Compound & Space group & System & Functional & Remark & Anisotropic part (A∥ − A$_{iso}$)/2 of the ⁶³Cu hyperfine interaction [MHz] \\
\hline
baddeleyite-type hafnium dioxide & - & ($\mathrm{Si_{Hf}}$ + $\mathrm{Cu_{i}}$) complex, charge 0, spin 1/2, about C1 symmetry, nucleus: Cu with 5 O at 2.02 to 2.23 Å, 1 Si at 2.16 Å and 2 Hf at 2.71 to 2.81 Å, part of the defect and with the most spin & r2SCAN on HSE06 geometries & transition-metal guests' couplings missed their lab check; the orbital term is left out, and may be large & 161 \\
cubic Y2O3 & Ia-3 & Cu on Y's site, charge -1, spin 1/2, on the Y site with 6 O at a mean 2.28 Å, about C1 symmetry, nucleus: Cu with 4 O at 1.96 to 2.13 Å, part of the defect and with the most spin & DD-PBE0 on HSE06 geometries & transition-metal guests' couplings missed their lab check; the orbital term is left out, and may be large & -280 \\